1. cubic Ba2 Mo1 Nb1 O6 (Fm-3m), spin-unpolarized: r²SCAN volume 13 Å³ per atom
2. rhombohedral lead chloride iodide (PbICl) (R-3m): r²SCAN+rVV10 lowest optical vibration at Γ 29 cm⁻¹, highest vibration at Γ, with the longitudinal shift 183 cm⁻¹, least principal static permittivity 7.37